Calculated properties

[PBE0-D3(BJ)/SMD//B3LYP-D4] the aqueous cleavage of the Si-Si bond of Si(SiH3)F2-SiH3 (a cluster model of silicon) by water, 2 further explicit waters, in pure water, associative path (remark: this method missed its lab check): Gibbs energy of the reactant complex relative to the separated reactants (25 °C) = 23.3 kJ/mol, Gibbs energy of the first transition state relative to the separated reactants (Si-O forms and H transfer, 25 °C) = 60.2 kJ/mol, Gibbs energy of the intermediate relative to the separated reactants (adduct, 25 °C) = 33.1 kJ/mol, Gibbs energy of the second transition state relative to the separated reactants (Si-Si breaks and 2 H transfers, 25 °C) = 92.3 kJ/mol, Gibbs energy of the product complex relative to the separated reactants (25 °C) = -87.6 kJ/mol
[harmonic transition-state theory on RPBE//rev-vdW-DF2] reaction Ti(N(CH3)2)Cl* → TiCl* + N(CH3)2* on N/Ti-terminated TiN(100) (remark: an earlier saddle may be higher): log10 of the forward rate constant in s⁻¹ (200 °C) = -4.1, log10 of the forward rate constant in s⁻¹ (300 °C) = -1.0, log10 of the forward rate constant in s⁻¹ (400 °C) = 1.1, log10 of the backward rate constant in s⁻¹ (300 °C, per site at unit coverages) = 10.7
[r2SCAN+rVV10//rev-vdW-DF2] adsorbed layer of Ru atoms on Al/Ru-terminated RuAl(110), periodic surface cell of 1.01 square nanometres (remark: not checked against measurements; lies above a mixture of thinner and denser layers in rev-vdW-DF2; the energy of spin polarization is rev-vdW-DF2's; the program warned about an electronic state; the slab's lower magnetic state isn't used): mean formation energy per adsorbate (5.9 per nm², against Ru(s)) = 1.05 eV, mean formation energy per adsorbate (7.9 per nm², against Ru(s)) = 0.88 eV
[PBE0-D3(BJ)/SMD//B3LYP-D4 with no outer waters] the aqueous conversion of [Ba(C4H5O6)(H2O)8]⁺ (tricapped trigonal prismatic, singlet, ligand bound by 1 carboxyl O, protonated at alcohol O ×2 and carboxyl O) to [Ba(C4H5O6)(H2O)7]⁺ (dodecahedral, singlet, ligand bound by 1 carboxyl O, protonated at alcohol O ×2 and carboxyl O), balanced by liquid water; ligand, in any protonation state: L-tartrate (remark: not checked against measurements): standard Gibbs energy change at 25 °C = -2.6 kJ/mol
[r2SCAN meta-GGA] W (Pm-3n), Br migration by the interstitial mechanism (remark: not checked against measurements; the small cell strains the saddle, raising its energy): migration barrier for diffusion in three dimensions (without zero-point energy) = 0.76 eV, migration barrier for diffusion in three dimensions (with zero-point energy) = 0.74 eV
[HISS] oxygen vacancy close to the interface between amorphous SiO2 and (-201) β-Ga2O3, 1.7 Å into the β-Ga2O3 from interface 2, at a site bonded to 3 Ga, Fermi level at the VBM of β-Ga2O3, against O2 molecules (remark: one site in one model; a nearby site is lower; a lower state of another sort isn't counted; not converged with the cell's size; not checked against measurements): formation energy (charge +2) = -3.12 eV
[r2SCAN meta-GGA] amorphous multicomponent oxide with In, Ga and Zn cations in a mole ratio of 3:1:2, O atom (bonded to 1 Ga and 3 Zn; 3.12 Å from the defect) at an O vacancy with one H 2.8 Å away (charge -1; as H on metal; the missing O was bonded to 1 In, 1 Ga and 2 Zn; the metals nearest to the vacant site are Ga at 1.5 Å, In at 1.8 Å, Zn at 2.7 Å, Zn at 2.9 Å and Zn at 3.0 Å) (remark: not checked against measurements; a learned potential made the glass; it may ionize in a larger cell; metals trap two of the electrons, and in HSE06 such forms are almost never as stable as charge +1; without the cell's charged background, about 0.2 eV higher per unit of positive charge; with the core hole its sign may differ): initial-state O 1s binding-energy shift (relative to its element's mean in the defect-free film) = 0.33 eV, initial-state O 1s binding-energy shift (relative to the same atom without the defect) = -0.06 eV
[DD-PBE0 on HSE06 geometries] monoclinic ZrO2 (P21/c, no. 14), niobium–vacancy defect pair (Nb(Zr)–Vac(O)), charge 0, spin 1/2, on the O site with 4 Zr at a mean 2.21 Å, about C1 symmetry, nucleus: Zr with 6 O at 2.07 to 2.22 Å, 3.39 Å from the atom with the most spin (remark: hardly checked against measurements for such a metal; the isotropic part is numerically unsure by about 3 MHz; the isotropic part lacks core polarization): isotropic ⁹¹Zr hyperfine coupling a = 12.6 MHz